DFT results

ordered TiS$_{1.25}$Se$_{0.75}$ (Pm, #6); r²SCAN+rVV10 (remark: without LO-TO splitting); maximum zone-center phonon frequency (no LO-TO splitting): 381 cm⁻¹
ordered CdS$_{0.6}$Te$_{0.4}$ (R3m, #160); PET-OMAD-S (machine-learned potential); formation energy from the elements: -0.5 eV atom⁻¹